transition-state theory on optB88-vdW//r²SCAN+rVV10 (no better than guessing on published processes) run on bare Ru(0001) versus amorphous Ta2O5 with 4.7 OH per nm², initial uptake of bis(ethylcyclopentadienyl)ruthenium after the inhibitor 3-hexyne (100 Pa; a full layer wherever it stays), precursor at 10 Pa (remark: r2SCAN+rVV10 missed its lab check on sticking probabilities; first steps on ideal surfaces, not a film's selectivity; one patch of a glass that a learned potential made; the slab has a lower form; this approach missed its lab check on selectivity; uptake on Ru(0001) is rough) finished: log10 of the relative uptake rate on Ru(0001) versus Ta2O5 at 350 °C = -7.8